Computed values

Formula  System  Theory  Remark  Result
hydroxylated m-ZrO2(-111) at a bridging OH coverage of 4.5 nm⁻²  surface Zr atom (bonded to 6 O, and to C of the adsorbate; 1.8 Å below the adsorbate-free surface's top heavy atom) beside intact adsorbed AlEt3, coverage 0.75 per nm²  r2SCAN ΔSCF on r2SCAN+rVV10 geometries  its lab check passed, but had no case like this; a bond of the surface opens; less sure, as electrons probably drifted into a level that the hole pulls down; less sure for a transition metal in a compound  ΔE_B(Zr 3d5/2) relative to the substrate line 0.02 eV; final-state relaxation term in BE(Zr 3d5/2) − BE(substrate Zr 3d5/2) -0.03 eV
amorphous Ga-Zn oxide (Ga:Zn = 5:1)  O atom (bonded to 2 Ga and 2 Zn; 2.51 Å from the defect) at interstitial H (charge +1; as a hydroxyl; nearest metals Ga at 2.3 Å, Ga at 2.4 Å, Ga at 2.6 Å, Zn at 2.6 Å and Ga at 3.1 Å)  DFT (r2SCAN)  such values missed their lab check; a learned potential made the glass  oxygen-17 quadrupolar coupling C_Q -3.36 MHz; quadrupole asymmetry parameter η 0.67
iron adatom on a free-standing trigonal-prismatic (2H) MoTe2 monolayer  -  hybrid DFT (HSE06)  the same atoms are lower as another defect; the spin is unsure; may be a broken-symmetry spin state; such sites, shapes and spins missed their lab check  N_↑ − N_↓ (q = -1) 3 μ_B
reaction HCOOH* → HCO* + OH* on Rh(111) precovered with 1.3 hfac per nm²  1.57 nm² cell, hfac: hexafluoroacetylacetonate  rev-vdW-DF2  this method missed its lab check on clean surfaces' barriers; the barrier may be too high, as the path starts above the reactants' lowest state  forward barrier E_a,fwd, referenced to the adsorbed reactant 0.57 eV; reverse reaction barrier with respect to separately adsorbed products 0.68 eV